Simulation summary

* 4-atom Mn cluster on the bare TaC(100) surface, unreacted with the surface: RPBE (remark: the same calculation in r2SCAN+rVV10 missed its lab check) E_upright/heaped − E_flat 1.16 eV
* 2-atom Bi cluster on the bare RuAl(110) surface, unreacted with the surface: RPBE (remark: the same calculation in r2SCAN+rVV10 missed its lab check) E_upright/heaped − E_flat 2.78 eV
* Fe_4 cluster adsorbed on a freestanding MoS2 monolayer with a top-side S vacancy concentration of 1/16, unreacted with the surface: GGA-PBEsol (remark: the same calculation in r2SCAN+rVV10 missed its lab check; rests on an intact structure that is metastable against reacting with the surface; the flat form isn't level) E_upright/heaped − E_flat -0.46 eV
* Re_3 on clean monoclinic HfO2(-111), unreacted with the surface: GGA-PBEsol (remark: the same calculation in r2SCAN+rVV10 missed its lab check; rests on an intact structure that is metastable against reacting with the surface; the flat form isn't level) E_upright/heaped − E_flat 0.28 eV